Simulation summary

At the r²SCAN+rVV10 level, a surface Ti atom (bonded to 7 Si, and to O and C of the adsorbate; level with the adsorbate-free surface's top heavy atom; one of 2 alike) beside intact adsorbed dicobalt hexacarbonyl tert-butylacetylene on clean C54-TiSi2(001) (coverage 0.64 × 10¹⁴ cm⁻²) (remark: the thin slab distorts; the surface is metastable, as it has a lower form; partly dissociated, with a bond stretched by over 18%) shows a shortest bond length Ti-Si of 2.56 Å, a longest bond length Ti-Si of 2.95 Å, a bond length Ti-O (to the adsorbate) of 1.95 Å and a bond length Ti-C (to the adsorbate) of 2.18 Å.